Computed values

substitutional In on Si site 11 (7 Ti and 2 Si neighbors) in the film of the amorphous Ti$_{0.50}$Si$_{0.50}$/Si contact (sample 7) | a tunnelling model on r2SCAN (VASP, relaxed, spin orbit: False) | log₁₀[ρ$_{c}$/(Ω cm²)] -8.85